{"compound": "Cu2ZrS3", "space_group": "C2/m", "method": "r2SCAN+D3(BJ)-ATM", "average volume per atom [Å³ per atom]": 18.4}
{"compound": "tetragonal BaPdSiGe2", "space_group": "I4mm, no. 107", "system": "(100) surface, 9.0 Å thick layer", "method": "v2-sregTM", "DOS within ~0.2 eV of EF [states/eV per atom]": 0.438}
{"compound": "Ca3La2", "space_group": "R-3m", "method": "r2SCAN+SOC", "DOS within ~0.2 eV of EF [states/eV per atom]": 1.213}
{"compound": "CaScZnGa", "space_group": "F-43m", "system": "(110) surface, 4.9 Å film", "method": "DFT-PBEsol", "surface formation energy [J/m2]": 0.78}
{"compound": "trigonal Cu2Al3", "space_group": "P-3m1, no. 164", "system": "substitutional Li impurity at the Cu site (LiCu), substitution level 1/12", "method": "DFT-HSE06", "remark": "doubtful: it includes the strain energy of another functional's geometry", "substitution energy E_sub [eV]": 0.56}
{"compound": "PdPtSn2S8", "space_group": "P-1", "method": "PBEsol+DMFT", "largest screened d-shell local moment in the paramagnetic phase [μ_B]": 0.000, "maximum short-time (τ = 0) d-shell moment [μ_B]": 0.989}
{"compound": "Mo4S5Te3", "space_group": "Pm", "system": "neutral Mo-on-Te antisite (site 1 of 3), 24-atom cell", "method": "r2SCAN50", "total magnetization of the cell [μ_B]": 2}
{"compound": "orthorhombic Ta5Nb3Ru", "space_group": "Imm2, no. 44", "method": "DFT-r2SCAN", "DOS within ~0.4 eV of EF [states/eV per atom]": 0.979, "energy relative to the composition-weighted average of Ta8Ru and Nb8Ru in their I4/mmm forms [meV per atom]": 6.093}
{"compound": "hexagonal Ru2IrCo", "space_group": "P-6m2, no. 187", "method": "SevenNet-l3i5 (machine-learned potential)", "bulk modulus K [GPa]": 253}
{"compound": "tetragonal MgSnP", "space_group": "P4/nmm, no. 129", "system": "(100) surface, 13.1 Å thick layer", "method": "DFT (LDA)", "remark": "doubtful", "DOS within ~0.2 eV of EF [states/eV per atom]": 0.277}
{"compound": "MgZrO3", "space_group": "R-3", "system": "(11-20) surface, 5.3 Å film", "method": "HISS", "calculated minimum vertical band gap [eV]": 6.413}
{"compound": "monoclinic K2AcLaS4", "space_group": "P2/m, no. 10", "system": "neutral Ac-site vacancy (VAc), 32-atom supercell, elemental reference states", "method": "optPBE-vdW", "remark": "doubtful: it includes the strain energy of another functional's geometry", "formation energy E_f [eV]": 9.97}
{"compound": "tetragonal InGa5P6", "space_group": "P-4m2, no. 115", "system": "neutral interstitial Cu (Cu_{i}), 24-site supercell", "method": "DFT-r2SCAN", "greatest distance moved by any host atom [angstrom]": 0.095}
{"compound": "orthorhombic Ca2GeS4", "space_group": "Fddd, no. 70", "method": "r2SCAN0", "calculated bandgap [eV]": 4.14}
{"compound": "tetragonal Sr4In2N", "space_group": "I41/amd, no. 141", "method": "HSE03", "DOS within ~0.4 eV of EF [states/eV per atom]": 0.376}
{"compound": "SrGe2I6", "system": "neutral Ge-on-I antisite (GeI) (next to 1 Ge and 2 Sr) in a sheet, 27-site supercell", "method": "HSE12s", "remark": "doubtful", "E_vac − E_VBM [eV]": 5.84}
{"compound": "Mg3Sc4Hf", "space_group": "P4/mmm", "system": "(110) surface, 6.8 Å film", "method": "DFT-r2SCAN", "DOS within ~0.2 eV of EF [states/eV per atom]": 1.325}
{"compound": "tetragonal Mg2SeTe", "space_group": "I-42d, no. 122", "method": "PBEsol+D3", "C44 [GPa]": 17.96, "Hill-averaged Poisson ratio": 0.372, "longitudinal sound velocity vl (polycrystalline) [km s⁻¹]": 4.042, "polycrystalline shear wave velocity [km s⁻¹]": 1.826, "θD from elastic constants [K]": 198.7}
{"compound": "hcp ruthenium metal", "space_group": "P63/mmc, no. 194", "system": "neutral Ru vacancy (VRu), 36-atom supercell, elemental reference states", "method": "DFT-r2SCAN", "formation energy E_f [eV]": 2.84}
{"compound": "β-Ga2Se3", "space_group": "Cc", "system": "Cr substituting for Ga (site 2 of 2), 1 in 12", "method": "DFT-HSE06", "unit-cell parameter a [angstrom]": 6.758, "b-axis length [angstrom]": 11.87, "c lattice constant [angstrom]": 6.686, "average nearest-neighbor distance at the 4-coordinate dopant site [angstrom]": 2.440, "relative change in mean atomic volume [%]": 0.730}
{"compound": "Sc2MoGa5", "space_group": "I4mm", "system": "(100) surface, 15.3 Å film", "method": "DFT-HSE06", "remark": "doubtful: it includes the strain energy of another functional's geometry", "surface formation energy [J/m2]": 1.33}
{"compound": "Hg3S2Se", "space_group": "Cmc21", "system": "(010) surface, 7.3 Å film", "method": "PET-MAD-S 1.6 (machine-learned potential)", "surface formation energy [J/m2]": 0.19}
{"compound": "tetragonal Au9CuIn2", "space_group": "P4/mmm, no. 123", "system": "neutral In-site vacancy (VIn), 24-site supercell", "method": "DFT-r2SCAN", "average nearest-neighbor outward relaxation at the defect site [angstrom]": -0.057, "greatest distance moved by any host atom [angstrom]": 0.094}
{"compound": "monoclinic SrTeO4 (strontium tellurate)", "space_group": "C2/c, no. 15", "system": "(001) surface, 8.2 Å thick layer", "method": "HSE03", "CBM depth below vacuum [eV]": 4.05}
{"compound": "PrCoGe", "space_group": "P4/nmm", "system": "(100) surface, 4.1 Å film", "method": "BEEF-vdW", "calculated bandgap [eV]": 0.00}
{"compound": "tetragonal Bi2O2Se (bismuth oxyselenide)", "space_group": "I4/mmm, no. 139", "system": "substitutional Cd impurity at the Bi site (CdBi), substitution level 1/10", "method": "DFT-r2SCAN", "substitution energy E_sub [eV]": 0.65}
{"compound": "cubic CuCr2O4 (copper(II) chromite)", "space_group": "Fd-3m, no. 227", "experiment": "a = 8.35 Å (spinel)", "method": "DFT-r2SCAN", "unit-cell parameter a [angstrom]": 8.297}
{"compound": "monoclinic Ca2Pt2In", "space_group": "C2/c, no. 15", "system": "substitutional Ni impurity at the Pt site (NiPt), 8.33% Ni doping", "method": "r2SCAN+SOC", "DOS within ~0.4 eV of EF [states/eV per atom]": 0.379}
{"compound": "tetragonal BaRuIrAs2", "space_group": "I-4m2, no. 119", "system": "(100) surface, 4.1 Å thick layer", "method": "PBEsol+DMFT", "largest screened d-shell local moment in the paramagnetic phase [μ_B]": 0.112, "maximum short-time (τ = 0) d-shell moment [μ_B]": 1.487, "quasi-particle mass in units of the bare band mass": 1.072}
{"compound": "monoclinic HgZn4SeS3Te", "space_group": "Pm, no. 6", "method": "DFT-PBEsol", "heat of formation [eV/atom]": -0.54}
{"compound": "monoclinic Mo2N3", "space_group": "Cm, no. 8", "system": "(010) surface, 8.5 Å thick layer", "method": "HISS", "calculated minimum vertical band gap [eV]": 0.922}
{"compound": "orthorhombic NaLiTe", "space_group": "Pnma, no. 62", "method": "DFT-r2SCAN", "heat of formation [eV/atom]": -1.19}